SrCoNi2 in R-3m was studied in r²SCAN, where its (ρλ)_max (worst transport axis) equals 35.2 ×10⁻¹⁶ Ω m². Within r²SCAN+U, OsFeSrO₆ in P312 is found to have a (ρλ)_max (worst transport axis) of 187 ×10⁻¹⁶ Ω m² and a transport spin polarization Pt of -100 %. Within r²SCAN, Mn2CrGa in P4/mmm is found to have a (ρλ)_max (worst transport axis) of 16.5 ×10⁻¹⁶ Ω m² and a transport spin polarization Pt of 54 %. Within r²SCAN, BaPdPt2Ga4 in R-3m is found to have a (ρλ)_max (worst transport axis) of 63.4 ×10⁻¹⁶ Ω m².